At the r2SCAN+rVV10 level, N on the O sublattice at the 180° domain boundary on (110) in polar orthorhombic Hf0.5Zr0.5O2 (Pca2_1, No. 29) (with the tetragonal pattern reversed and the polar layers in register, cations ordered in planes that alternate along c, charge -1, defect at (0.25, 0.75, 0.25) of the non-polar parent's cell, 3-fold O site, one defect per 74 Å² of wall, wall moving with oxygen crossing the cation plane) (remark: not checked against measurements; depends on the cell's width) shows an E_b of the pristine domain wall (same wall area) of 0.245 eV.

According to r2SCAN on r2SCAN+rVV10 geometries, Y_Hf–V_O at the head-to-tail 90° (011) DW in o-HfO2 (Pca21) (a twin that exchanges b and c, by the operation (a,c,b), charge +1, defect at (0, 0, 0) and (0.25, -0.25, -0.25) of the non-polar parent's cell, 3-fold O site, one defect per 74 Å² of wall, wall moving with oxygen staying in its cation tetrahedron) (remark: not checked against measurements) has an E_b of the pristine domain wall (same wall area) of 0.064 eV.

According to r2SCAN+rVV10, F in place of O at the 180° domain wall on (010) in polar orthorhombic (Pca21) Hf0.5Zr0.5O2 (with the tetragonal pattern kept and the polar layers in register, cations ordered in planes that alternate along c, charge +1, defect at (0.25, 0.75, 0.25) of the non-polar parent's cell, 3-fold O site, one defect per 53 Å² of wall, wall moving with oxygen staying in its cation tetrahedron) (remark: not checked against measurements) has an E_b of the pristine domain wall (same wall area) of 0.141 eV.

According to LDA on r2SCAN+rVV10 geometries, Sr on the Hf sublattice at the 180° domain boundary on (100) in polar orthorhombic Hf0.5Zr0.5O2 (Pca2_1, No. 29) (with the tetragonal pattern reversed and the polar layers in register, cations ordered in planes that alternate along c, charge -2, defect at (0, 0, 0) of the non-polar parent's cell, one defect per 51 Å² of wall, wall moving with oxygen crossing the cation plane) (remark: not checked against measurements) has an E_b of the pristine domain wall (same wall area) of 0.138 eV.